Simulation summary

- Tl$_{2}$Mg$_{5}$Ba(130) surface in Immm: DFT (r2SCAN) WF 3.41 eV
- Al$_{2}$Au$_{2}$Sr(112) surface in I4/mmm: DFT (r2SCAN) WF 3.63 eV
- Ti4N in Cmmm, (110) surface: DFT (r2SCAN) WF 3.88 eV
- GaCo$_{6}$Mn$_{5}$(100) surface in Cmmm: DFT (r2SCAN) WF 4.46 eV
- Y2ZrN3 in C2/m, (131) surface: DFT (r2SCAN) WF 1.68 eV
- D03 GaFe$_{3}$(100) surface: DFT (r2SCAN) WF 4.19 eV
- Al$_{2}$Ga$_{2}$La(116) surface in I4/mmm: DFT (r2SCAN) WF 3.87 eV
- Cu$_{6}$CaGe$_{2}$(001) surface in P4/mmm: DFT (r2SCAN) WF 2.65 eV
- Ni$_{3}$MnGe$_{2}$(201) surface in P2$_{1}$/m: DFT (r2SCAN) WF 4.66 eV
- PtLaGe$_{2}$(001) surface in Immm: DFT (r2SCAN) WF 2.34 eV
- GaCo$_{2}$Fe$_{8}$(110) surface in C2/m: DFT (r2SCAN) WF 3.84 eV
- NpAuN(102) surface in P4/nmm: DFT (r2SCAN) WF 3.65 eV
- Cu$_{2}$YGe$_{2}$(116) surface in I4/mmm: DFT (r2SCAN) WF 4.03 eV
- Zr3Ga5 in Cmcm, (111) surface: DFT (r2SCAN) WF 4.43 eV
- (001)-oriented PrRu₂Ge₂ surface in I4/mmm: DFT (r2SCAN) WF 2.34 eV
- Mo4FeB3 in I4/mcm, (001) surface: DFT (r2SCAN) WF 4.73 eV
- Ca2Hg in Pnma, (010) surface: DFT (r2SCAN) WF 2.82 eV
- Pt2Mo-type Ni$_{2}$V(015) surface in Immm, non-spin-polarized: DFT (r2SCAN) WF 4.73 eV
- Nb5Al2C3 in R-3m, (01-18) surface: DFT (r2SCAN) WF 3.59 eV
- CuZrGe$_{2}$(103) surface in P4/nmm: DFT (r2SCAN) WF 4.40 eV